tetragonal LiInI₄ in I-4, no. 82 by PBE → E_f -0.77 eV/atom
tetragonal Li₂MgHfO₄ in I-4m2, no. 119 by r2SCAN → E_f -2.98 eV/atom
tetragonal RbPb₂AuO₄ in P4mm, no. 99 by HSE06 → E_f -0.82 eV/atom
Sr2LuTaO6 in P21/m by r2SCAN → E_f -3.44 eV/atom
tetragonal CaLaNiO₄ in I4mm, no. 107 by r2SCAN+U → E_f -2.67 eV/atom
monoclinic LiSr₃MgAs₃ in Pm, no. 6 by r2SCAN → E_f -1.22 eV/atom
hexagonal Li₃Ge in P6₃/mmc, no. 194 by PBE → E_f -0.27 eV/atom
monoclinic RbAuS₃ in C2/m, no. 12 by r2SCAN+rVV10 → E_f -0.52 eV/atom
orthorhombic HfTaP in Pnma, no. 62 by r2SCAN → E_f -1.06 eV/atom
monoclinic Li₅Ni₁₃O₁₈ in C2/m, no. 12 by r2SCAN+U → E_f -1.37 eV/atom
trigonal MnZn₂As₂ in P-3m1, no. 164 by r2SCAN → E_f -0.25 eV/atom
4H-CdI₂ by r2SCAN+rVV10 → E_f -0.71 eV/atom; vs experiment: CdI2 (CdI2 type, P-3m1): formation enthalpy -48 kcal/mol (298 K)
TlCuFe2O4 in R-3 by r2SCAN+rVV10 → E_f -1.19 eV/atom
tetragonal Cs₂AgAuF₆ in I4/mmm, no. 139 by r2SCAN+rVV10 → E_f -2.05 eV/atom
rhombohedral RbF₃ in R-3m, no. 166 by B3LYP → E_f -1.43 eV/atom
Hf2Ni9Be8 in R-3m by r2SCAN → E_f -0.34 eV/atom
triclinic LaMn₆GeO₁₂ in P-1, no. 2 by r2SCAN → E_f -2.26 eV/atom
hexagonal Li₂Ta₂AlN₂ in P6₃/mmc, no. 194 by r2SCAN → E_f -0.81 eV/atom
cubic Rb₂CaMgH₆ in Fm-3m, no. 225 by r2SCAN → E_f -0.41 eV/atom
tetragonal RbZn₄SbAs₂ in P4mm, no. 99 by r2SCAN → E_f -0.33 eV/atom
triclinic HfTa₂VO₆ in P-1, no. 2 by PBE → E_f -2.61 eV/atom
rhombohedral MgInF₃ in R-3, no. 148 by r2SCAN+rVV10 → E_f -3.03 eV/atom
rhombohedral Pa₃Ni₂ in R-3, no. 148 by r2SCAN → E_f -0.18 eV/atom
monoclinic Li₃Ni₂RuO₆ in C2, no. 5 by r2SCAN+U → E_f -1.65 eV/atom